| crystal | theory | remark | result |
|---|---|---|---|
| decomposition of surface-bound CHCCHCCH to surface-bound CHCCHCC and hydrogen adatom on Ru(0001) | harmonic transition-state theory on rev-vdW-DF2 | this method missed its lab check on barriers | log10 of the forward rate constant in s⁻¹ (200 °C) 5.3; log10 of the forward rate constant in s⁻¹ (300 °C) 6.7; log10 of the forward rate constant in s⁻¹ (400 °C) 7.7; log10 of the backward rate constant in s⁻¹ (300 °C, per site at unit coverages) 6.5 |
| the reaction cyclo[CCHCH(O)CHCHCH]* + O* → cyclo[CCCH(O)CHCHCH]* + OH* on Ir(211) | harmonic transition-state theory on r2SCAN+rVV10//rev-vdW-DF2 | the same calculation in rev-vdW-DF2 missed its lab check on barriers | log10 of the forward rate constant in s⁻¹ (200 °C, per site at unit coverages) -2.3; log10 of the forward rate constant in s⁻¹ (300 °C, per site at unit coverages) 0.4; log10 of the forward rate constant in s⁻¹ (400 °C, per site at unit coverages) 2.3; log10 of the backward rate constant in s⁻¹ (300 °C, per site at unit coverages) -2.4 |
| formation of cyclo[CH2CH2CH2CH2CH]* and H* from cyclo[CH2CH2CH2CH2CH2]* on the Rh(111) facet | harmonic transition-state theory on rev-vdW-DF2 | this method missed its lab check on barriers | log10 of the forward rate constant in s⁻¹ (200 °C) 7.2; log10 of the forward rate constant in s⁻¹ (300 °C) 8.2; log10 of the forward rate constant in s⁻¹ (400 °C) 8.8; log10 of the backward rate constant in s⁻¹ (300 °C, per site at unit coverages) 7.4; log10 of the reaction probability per collision from the gas (300 °C) -2.3 |
| AlH(CH3)2F(ads) + TiF3(ads) → Al(CH3)2F(ads) + TiHF3(ads) on Al-terminated γ-TiAl(110) | harmonic transition-state theory on r2SCAN+rVV10//rev-vdW-DF2 | the same calculation in rev-vdW-DF2 missed its lab check on barriers; the energy of spin polarization is rev-vdW-DF2's; a lower minimum lies just before the saddle; the slab's lower magnetic state isn't used | log10 of the forward rate constant in s⁻¹ (200 °C, per site at unit coverages) 13.0; log10 of the forward rate constant in s⁻¹ (300 °C, per site at unit coverages) 13.1; log10 of the forward rate constant in s⁻¹ (400 °C, per site at unit coverages) 13.1 |
| the reaction NO* → N* + O* on Si-terminated tetragonal MoSi2(112) | harmonic transition-state theory on rev-vdW-DF2 | this method missed its lab check on barriers; the surface itself rearranges | log10 of the forward rate constant in s⁻¹ (200 °C) 11.7; log10 of the forward rate constant in s⁻¹ (300 °C) 12.0; log10 of the forward rate constant in s⁻¹ (400 °C) 12.2; log10 of the backward rate constant in s⁻¹ (300 °C, per site at unit coverages) -11.4 |
| the reaction C2H2* → CHC* + H* on Si-terminated MnP-type RhSi(011) (axes b < a < c) | harmonic transition-state theory on RPBE//rev-vdW-DF2 | - | log10 of the forward rate constant in s⁻¹ (200 °C) -0.5; log10 of the forward rate constant in s⁻¹ (300 °C) 1.9; log10 of the forward rate constant in s⁻¹ (400 °C) 3.6; log10 of the backward rate constant in s⁻¹ (300 °C, per site at unit coverages) 7.6; log10 of the reaction probability per collision from the gas (300 °C) -1.8 |
| the reaction Al(C2H5)(Cp)* → Al(Cp)* + C2H5* on Al/Co-terminated CoAl(110) | harmonic transition-state theory on r2SCAN+rVV10//rev-vdW-DF2 | the same calculation in rev-vdW-DF2 missed its lab check on barriers; the slab's lower magnetic state isn't used | log10 of the forward rate constant in s⁻¹ (200 °C) 0.6; log10 of the forward rate constant in s⁻¹ (300 °C) 2.5; log10 of the forward rate constant in s⁻¹ (400 °C) 3.9; log10 of the backward rate constant in s⁻¹ (300 °C, per site at unit coverages) 5.0 |
| loss of hydrogen to the surface, cyclo[C(CH2CH3)CH2CH2CH2CH]* → cyclo[C(CH2CH3)CH2CH2CHCH]* + H*, on Ni-terminated δ-Ni2Si(100) (axes b < a < c) | harmonic transition-state theory on optB88-vdW//rev-vdW-DF2 | the same calculation in rev-vdW-DF2 missed its lab check on barriers | log10 of the forward rate constant in s⁻¹ (200 °C) 4.6; log10 of the forward rate constant in s⁻¹ (300 °C) 6.1; log10 of the forward rate constant in s⁻¹ (400 °C) 7.2; log10 of the backward rate constant in s⁻¹ (300 °C, per site at unit coverages) 8.3; log10 of the reaction probability per collision from the gas (300 °C) 0.0 |